First-principles data

LAK on r2SCAN geometries predicts that an O atom (bonded to 2 In and 2 Zn; 3.39 Å from the defect) at an O vacancy holding one H (charge -1; as H on metal; the missing O was bonded to 1 In, 2 Ga and 1 Zn; nearest metals Zn at 1.6 Å, In at 2.0 Å, Ga at 2.3 Å, In at 3.2 Å and Ga at 3.4 Å) in InGaZnO4 in a low-density amorphous state at 5.24 g/cm³ (remark: such values missed their lab check; a learned potential made the glass; it may ionize in a larger cell; metals trap two of the electrons, and in HSE06 such forms are almost never as stable as charge +1) has a ¹⁷O NMR quadrupolar coupling parameter C_Q of 3.53 MHz.